## reaction 3 Pt(s) + Zn(C2H5)2(g) → Pt3Zn(s) + 3/2 C(s) + 5/2 CH4(g)
r²SCAN+rVV10//rev-vdW-DF2 results
remark: this method missed its lab check, putting depositions too far uphill
ΔE_el for the reaction: -3.92 eV
reaction free energy at 200 °C with each gas at 1 bar: -4.68 eV
reaction free energy at 300 °C with each gas at 1 bar: -4.82 eV
reaction free energy at 400 °C with each gas at 1 bar: -4.96 eV

## NH₂/H-terminated Si(100)-(2×1) (one of each per dimer, all NH₂ on the same side of the dimer row), band of the antisymmetric C-H stretch of CH3 bonded to N (the higher in wavenumber of 2 such; 3 modes per cell) at the reacting site after the step N-H* + Hf(NEtMe)4 → N-Hf(NEtMe)3* + HNEtMe, 1.2 nm² cell
r²SCAN+rVV10 results
remark: the product may have lower forms
average bond length for the stretching mode: 1.095 Å
k_∥ (Cartesian, interatomic, along the bond): 29.0 eV/Å²

## polar Pca2₁ phase of Hf₀.₅Zr₀.₅O₂ with 6.25 cat.% Sr and 12.5 cat.% Ta, stress-free, one quasi-random Hf13Zr13Ta4Sr2O64 cell, uniform polarization reversal through the tetragonal structure
r²SCAN results
remark: the same calculation in r2SCAN+rVV10 missed its lab check; real films switch at far lower fields
intrinsic coercive field from the maximum slope of the switching path, forward: 8.6 MV/cm
theoretical intrinsic coercivity from the steepest slope of the polarization-reversal path, backward: 12.8 MV/cm

## rhombohedral LaAlO₃, Cu at an interstitial site, with the pure elements as reservoirs
r²SCAN with HSE06 band edges results
remark: a lower state may be missing; not checked against measurements
formation energy (E_F = E_g/2): 5.43 eV
most stable charge state with the Fermi level at midgap: 1 e

## interphase-boundary diffusion of Zn along coincidence-matched Cu(111)/Ta-terminated WC-prototype TaN(0001), matched at 4:3 surface cells, rotated by 30°, TaN strained by -0.6% and -0.6%
PBEsol results
remark: the same calculation in r2SCAN missed its lab check; an idealized interface; may depend on the cell's width
E_m of the Zn–vacancy complex on Cu sites, ∥ [-101]: 0.63 eV
E_m of the Zn–vacancy complex on Cu sites, ∥ [1-21]: 0.63 eV

## amorphous In-Ga oxide (In:Ga = 1:5), O atom (bonded to 3 Ga; 3.74 Å from the defect) at interstitial H (charge +1; as a hydroxyl; nearest metals Ga at 2.3 Å, Ga at 2.5 Å, Ga at 2.6 Å, Ga at 2.7 Å and Ga at 2.9 Å)
r²SCAN results
remark: such values missed their lab check; a learned potential made the glass
electric quadrupole coupling constant C_Q of the O-17 nucleus: 3.13 MHz
quadrupolar asymmetry parameter η_Q: 0.65

## (10-10)-oriented LaCl₃ surface, reaction La(CF3COO)2* + Cl* + CF3COOH(g) → La(CF3COO)3* + HCl(g) at a top La atom (originally bonded to 8 Cl), 1.96 nm² cell
r²SCAN+rVV10 results
remark: not checked against measurements
reaction energy of ligand uptake: -0.18 eV

## solid ZnF₂ in P42/mnm, etch reaction ZnF2(s) + H2O(g) → ZnF(OH)(g) + HF(g)
r²SCAN+rVV10 results
overall reaction energy per removed atom: 3.14 eV